Simulation summary

* the gas-phase ion-pair formation e⁻ + RuOCl3 → RuOCl2⁺ + Cl⁻ + e⁻: B2GP-PLYP-D3(BJ)//ωB97X-D3(BJ) (remark: not checked against measurements; spin-contaminated) thermochemical threshold energy at 0 K 8.76 eV
* Ag5 Ba1 (P6/mmm): r²SCAN + Boltzmann transport (remark: this method missed its lab check) phonon-limited resistivity at 673 K (along a) 71.4 μΩ cm, phonon-limited resistivity at 673 K (along c) 23.9 μΩ cm, phonon-limited resistivity at 673 K (averaged over directions) 42.9 μΩ cm
* adsorbate-free TiN(100) versus a-Si₃N₄ with coverages of 4.3 NH₂ nm⁻² and 4.3 NH nm⁻², initial uptake of RuO4 after the inhibitor ethanethiol (100 Pa; a layer with a one-molecule gap in each cell wherever it stays), precursor at 10 Pa: transition-state theory on optB88-vdW//r²SCAN+rVV10 (no better than guessing on published processes) (remark: r2SCAN+rVV10 missed its lab check on sticking probabilities; first steps on ideal surfaces, not a film's selectivity; one patch of a glass that a learned potential made; the limits are for a further step that takes 1 s or no time; the slab has a lower form; this approach missed its lab check on selectivity; uptake on TiN(100) is rough) lower limit of log10 of the uptake rate on TiN(100) over that on Si3N4 (350 °C) 6.7, upper limit of log10 of the uptake rate on TiN(100) over that on Si3N4 (350 °C) 8.4
* the reaction CH3F* → CH3* + F* on Si-terminated tetragonal WSi2(112): RPBE//rev-vdW-DF2 (remark: not checked against measurements) reaction energy (each species adsorbed separately) -3.02 eV
* h-boron nitride, carbon incorporated on the boron sublattice, at the measured lattice, charge 0, spin 1/2, about C3v symmetry, nucleus: B with 3 N at 1.44 Å, 4.34 Å from the atom with the most spin, mean of 3 alike: HSE06 hybrid DFT quadrupole coupling eQVzz/h of ¹¹B 3.68 MHz, field-gradient asymmetry η 0.01, net spin on the atom (in its Voronoi cell) 0.007 electrons, net p spin on the atom (in its PAW sphere) 0.003 electrons
* bare C54-TiSi2(001), C atom (bonded to H, C and N, and to Si of the surface) of intact adsorbed pyridine, coverage 0.64 per nm²: r²SCAN ΔSCF on r²SCAN+rVV10 geometries (remark: its lab check passed, but had no case like this; the thin slab distorts; the surface is metastable, as it has a lower form) core-level C 1s binding energy (from the Fermi level, calibrated to one measured line) 284.97 eV
* low-density a-InGaZnO₄ (ρ = 5.53 g/cm³), O atom (bonded to 1 In and 3 Zn; 3.67 Å from the defect) at interstitial H (charge -1; as a hydroxyl; nearest metals Ga at 2.3 Å, Zn at 2.4 Å, Zn at 2.7 Å, Ga at 2.8 Å and In at 2.9 Å): r2SCAN meta-GGA (remark: such values missed their lab check; a learned potential made the glass; metals trap two of the electrons, and in HSE06 such forms are almost never as stable as charge +1) quadrupole coupling C_Q of ¹⁷O -1.31 MHz, field-gradient asymmetry η 0.47
* H/Ru(0001) (1 ML, fcc hollow), N atom (bonded to 2 C and Hf; N-C 1.45 Å, N-Hf 2.05 Å; one of 2 alike) of intact adsorbed Hf(NMe2)4, coverage 0.99 per nm²: RPBE ΔSCF on r²SCAN+rVV10 geometries (remark: not checked against measurements; partly dissociated, with a bond stretched by over 18%; a bond of the surface opens; the hole is probably overscreened in this small cell; a charge-transfer final state, so the main line may lie higher) core-level N 1s binding-energy shift (relative to N bonded to 2 C and Hf in gaseous Hf(NMe2)4, after adding the adsorbate-free surface's work function) -0.40 eV